Calculated properties

With DFT-PBEsol, we obtain for Sc2SeS (P63/mmc, #194) a volume of 18 Å³ per atom. Calculations on In2PtLi (Fm-3m, #225) with DFT (r2SCAN) yield a volume of 18 Å³ per atom. Calculations on BeTiCl4 (Cmcm) with r2SCAN+U+rVV10 yield a volume of 21 Å³ per atom. Calculations on Ta6Nb4O7 (P4/mmm) with DFT (r2SCAN) yield a volume of 13 Å³ per atom.